First-principles data

SnInSe₃ (space group P-1, #2)
functional: GGA-PBEsol
density of states within about 0.2 eV of the Fermi energy: 0.261 states/eV per atom
G_Hill: 12.28 GPa
Young's modulus (Voigt–Reuss–Hill average): 31.61 GPa
Poisson's ratio (Voigt–Reuss–Hill average): 0.287
polycrystalline longitudinal sound velocity: 2.686 km/s
shear sound speed (polycrystalline): 1.469 km/s